When Gd3Fe2Pt5Sb4 (space group C2/m) is calculated with PBE+U, the lattice parameter a is 16.36 Å, the unit cell dimension b is 4.237 Å, the unit-cell parameter c is 10.70 Å and the lattice angle β of the conventional cell is 129.9 deg.